{"formula": "Cd₃ZnTe₄", "sg": "Pmm2, No. 25", "xc": "WC", "remark": "doubtful: it includes the strain energy of another functional's geometry", "ΔE_f [eV/atom]": -0.37}
{"formula": "MoZn₅", "sg": "Cmmm, No. 65", "xc": "HSE06", "volume [Å^3/atom]": 14.4}